DFT results

crystal, symmetry, method, ΔHf [eV per atom]
Ca3AgAl3Si2, P-62m, r2SCAN, -0.5
TlCoNpS3 (thallium cobalt neptunium sulfide), "Cmcm, #63", r2SCAN, -1.2
Y-Cu-In compound YCu4In, "F-43m, #216", r2SCAN, -0.3
CuGeTe4, "C2/m, #12", r2SCAN+rVV10, 0.0
ScCu4Zn8, I4/mmm, r2SCAN, -0.2
NaInNpCl6 (sodium indium neptunium chloride), "P-31c, #163", r2SCAN+U, -1.9
LaCoGe (lanthanum cobalt germanide), "P4/nmm, #129", r2SCAN, -0.6
Pd5Cu2Sb, I4/mmm, r2SCAN, -0.3
NaScGeTe3, "P21/m, #11", r2SCAN+rVV10, -0.9
Ca2PdPt4Sb3 (calcium palladium platinum antimonide), "P-4m2, #115", r2SCAN, -0.7
Sc3Mn2RhGe3 (scandium manganese rhodium germanide), "Amm2, #38", r2SCAN, -0.8
KBaLaF6, P-6, r2SCAN, -4.1
Ba8AuN2 (barium gold nitride), "C2/c, #15", r2SCAN+rVV10, -0.4
Rb5PSe4Cl2, "Amm2, #38", r2SCAN+rVV10, -1.4
Ti-Nb-Cr-Ir compound TiNbCrIr, "F-43m, #216", r2SCAN, -0.4
ErHBrCl, P-3m1, r2SCAN+rVV10, -1.9